First-principles data

Calculations on MgZn2Se3 in I-4m2 (-1% biaxial strain in the (001) plane) with r2SCAN yield a strain normal to the (001) plane of 1.181 %.
With r2SCAN, we obtain for silver zinc phosphate in I-4, #82 (-1.6% biaxial strain in the (001) plane) a strain normal to the (001) plane of 2.624 %.
Calculations on n = 2 Ruddlesden–Popper Sr3Ti2O7 (-0.8% biaxial strain in the (001) plane) with r2SCAN yield a strain normal to the (001) plane of 0.546 %.
With r2SCAN, we obtain for MoPt4 in I4/m, #87 (+1% biaxial strain in the (001) plane) a strain normal to the (001) plane of -1.099 %.
Calculations on HfRuCuSi2 in I-4m2, #119 (+2.25% biaxial strain in the (001) plane) with r2SCAN yield a strain normal to the (001) plane of -2.159 %.
With HSE06, we obtain for NaAg4Br5 in I4/mmm, #139 (+0.8% biaxial strain in the (001) plane) a strain normal to the (001) plane of -0.775 %.
With r2SCAN, we obtain for GeSi7 in I-42m, #121 (+3% biaxial strain in the (001) plane) a strain normal to the (001) plane of -2.194 %.
Calculations on SrSeO4 in I41/a (-0.75% biaxial strain in the (001) plane) with r2SCAN yield a strain normal to the (001) plane of 0.693 %.
Calculations on K2AgSbO4 in I-4, #82 (-2% biaxial strain in the (001) plane) with r2SCAN yield a strain normal to the (001) plane of 3.704 %.
Calculations on InAl4Sb5 in I-4m2, #119 (-2.4% biaxial strain in the (001) plane) with r2SCAN yield a strain normal to the (001) plane of 2.289 %.
With PBEsol, we obtain for NbVF6 in I4/mmm, #139 (+1.5% biaxial strain in the (001) plane) a strain normal to the (001) plane of -0.228 %.
Calculations on Ag2In in Cmcm, #63 (+0.75% biaxial strain in the (001) plane) with r2SCAN (remark: doubtful: the k-mesh, or the interpolation on it, may be too coarse) yield a strain normal to the (001) plane of -0.662 %.
With HSE06, we obtain for Sr2MnSnO6 in I4/m, #87 (+1.2% biaxial strain in the (001) plane) a strain normal to the (001) plane of -0.820 %.
Calculations on AgCd2GaTe4 in I-42m (+0.5% biaxial strain in the (001) plane) with HSE06 yield a strain normal to the (001) plane of -0.647 %.
With r2SCAN, we obtain for MnGaSi in I4/mmm, #139 (-2% biaxial strain in the (001) plane) a strain normal to the (001) plane of 1.401 %.
With HSE06, we obtain for SiGe3O8 in P-4, #81 (+1.2% biaxial strain in the (001) plane) a strain normal to the (001) plane of -0.886 %.
With r2SCAN, we obtain for MgMnCo2 in P4/mmm, #123 (-2.25% biaxial strain in the (001) plane) a strain normal to the (001) plane of 2.363 %.
With r2SCAN, we obtain for WGe2 in I4/mmm (-2% biaxial strain in the (001) plane) a strain normal to the (001) plane of 1.036 %.
With r2SCAN, we obtain for ScInBiO2 in I4mm, #107 (-2.4% biaxial strain in the (001) plane) a strain normal to the (001) plane of 1.401 %.
Calculations on LiGaSeS in I212121, #24 (-0.75% biaxial strain in the (001) plane) with r2SCAN yield a strain normal to the (001) plane of 0.909 %.
Calculations on NiSn4 in I4/mmm, #139 (+1.2% biaxial strain in the (001) plane) with r2SCAN yield a strain normal to the (001) plane of -0.605 %.
With r2SCAN, we obtain for Ba2MgIn3 in Cm, #8 (+0.75% biaxial strain in the (001) plane) a strain normal to the (001) plane of -0.439 %.
With HSE06, we obtain for Be2SnGeP4 in I-4 (-1.5% biaxial strain in the (001) plane) a strain normal to the (001) plane of 1.078 %.
With r2SCAN+D3(BJ), we obtain for Bi3S3O2 in I4/mmm (+1.6% biaxial strain in the (001) plane) a strain normal to the (001) plane of -1.159 %.